When an O atom (bonded to 3 In and 1 Ga; 2.46 Å from the defect) at an O vacancy holding one H (charge -1; as H on metal; the missing O was bonded to 4 In; nearest metals Ga at 1.7 Å, In at 1.7 Å, In at 1.8 Å, In at 3.2 Å and Zn at 3.6 Å) in amorphous In-Ga-Zn oxide (In:Ga:Zn = 4:1:1) is calculated with HSE06 on r2SCAN geometries (remark: such values missed their lab check; a learned potential made the glass; it may ionize in a larger cell; metals trap two of the electrons, and in HSE06 such forms are almost never as stable as charge +1), the electric quadrupole coupling constant C_Q of the O-17 nucleus is 4.69 MHz. We ran PBE0-D3(BJ)//ωB97X-D3(BJ) on the electron-impact fragmentation of Fe(CO)5 gas into the anion Fe(CO)4⁻ and the cation CO⁺ (remark: not checked against measurements; the double hybrid and the other functionals disagree) and found that its thermochemical onset at 0 K is 13.37 eV. We ran hybrid DFT (HSE06) on an iridium atom occupying a silicon lattice site in α-Si3N4 (6c site, 4 nitrogen neighbours, average distance 1.74 Å, chemical potentials fixed at the pure-element values) (remark: an unsure finite-size correction; a hybrid suits this metal reservoir poorly; not checked against measurements) and found that its formation energy in the -5 charge state with the Fermi level at the valence band maximum is 29.56 eV. We ran PBE0-D3(BJ)/SMD//B3LYP-D4 on the aqueous cleavage of the Ga-O bond of [Ga(OH)3-OSi(OH)3]⁻ (a cluster model of a silicate of Ga) by HF with H3O⁺ (pathway with the new ligand coordinating to the metal first, 3 additional explicit waters, preformed etchant complex at 1 mol/L) (remark: this method missed its lab check; the change with temperature is unreliable; the metal has fewer neighbors than in many solids, so may react far more easily than its film; the metal may hold too few waters; ωB97M-V's barriers on metals are below measured ones; forms with a further bridge, which can be much lower, were left out) and found that its log10 of the Eyring rate constant per bond (s⁻¹) at 80 °C and 1 M preassociated etchant is 8.3. When the aqueous cleavage of the Ti-N bond of Ti(OH)3-NHTi(OH)3 (a cluster model of the oxidised surface of a nitride of Ti) by water (helped by NH3) (microsolvated by 3 additional H2O, c(etchant) = 1 mol/L, bond hydrolysis) is calculated with PBE0-D3(BJ)/SMD//B3LYP-D4 (remark: this method missed its lab check; the metal has fewer neighbors than in many solids, so may react far more easily than its film; the metal may hold too few waters; ωB97M-V's barriers on metals are below measured ones; forms with a further bridge, which can be much lower, were left out), the ΔG‡(25 °C, largest rise from reactants or any earlier minimum) is 28.6 kJ mol⁻¹ and the lg(k/s⁻¹) per bond from Eyring theory at 25 °C and c(etchant) = 1 mol/L is 7.8. When gaseous Hf(MeCp)2Me(OMe) (name: methoxo(methyl)bis(methylcyclopentadienyl)hafnium) is calculated with ωB97M-V//ωB97X-D3(BJ), the C 2p character of the orbital vacated on vertical ionization is 78 %, the O 2p character of the orbital vacated on vertical ionization is 12 %, the Hf 5d character of the orbital vacated on vertical ionization is 4 % and the hole-orbital RMS radius (vertical ionisation) is 2.5 Å. We ran transition-state theory on ωB97M(2)//PBE0-D3(BJ) on the gas-phase reaction GaMe2(NMe2) → GaHMe2 + MeN=CH2 (remark: not checked against measurements) and found that its log10 of the high-pressure-limit unimolecular rate constant k∞ in s⁻¹ at 200 °C is -5.5, its log10 of the high-pressure-limit unimolecular rate constant k∞ in s⁻¹ at 300 °C is -2.2 and its log10 of the high-pressure-limit unimolecular rate constant k∞ in s⁻¹ at 400 °C is 0.2. We ran r2SCAN-D4/SMD//B3LYP-D4 on aqueous-phase Si–C scission by F⁻ in the SiF3-CH2SiH3 cluster model of SiC or SiCO (3 added explicit waters, c(etchant) = 1 mol/L, along the associative path) (remark: this method missed its lab check) and found that its ΔG‡(25 °C, largest rise from reactants or any earlier minimum) is 107.2 kJ mol⁻¹ and its lg(k/s⁻¹) per bond from Eyring theory at 25 °C and c(etchant) = 1 mol/L is -6.0. We ran scalar-relativistic r2SCAN on the arsenic–strontium neutral-atom pair in isolation (lowest-lying state found, taken as positive with the positive pole at Sr) and found that its μ(R = 0.3 Å) is 0.94 D, its μ(R = 0.35 Å) is -0.92 D, its μ(R = 0.4 Å) is 1.09 D, its μ(R = 0.45 Å) is 2.17 D, its μ(R = 0.5 Å) is 1.85 D and its μ(R = 0.6 Å) is 2.75 D. We ran r2SCAN+rVV10 on free-standing monolayer 1T-PtSe2 with one Se vacancy in the upper face (47-atom supercell of the sheet) and found that its highest filled level relative to the vacuum (upper face) is -5.75 eV and its lowest empty level relative to the vacuum (upper face) is -4.65 eV. When ZrO2:Mg (3.12 cat%) in the monoclinic P21/c phase with compensating V_O on 1.56% of sites (+2% biaxial strain relative to the polar phase's (001) plane, lowest-energy orientation for this phase, one Zr31MgO63 SQS cell) is calculated with DFT (r2SCAN) (remark: not checked against measurements), the ΔE relative to the polar Pca2_1 film is -79.5 meV per formula unit. We ran optB88-vdW//rev-vdW-DF2 on cyclo[C(CHCH3)CHCHCHCH] adsorbed on Al/Ni-terminated NiAl(110) precovered with 2.1 I per nm² (periodic surface cell of 0.94 square nanometres) (remark: the same calculation in rev-vdW-DF2 missed its lab check on clean surfaces) and found that its adsorption energy E_ads (negative = bound) is -1.42 eV and its shift in adsorption energy vs. the clean surface (positive if weaker) is -0.16 eV.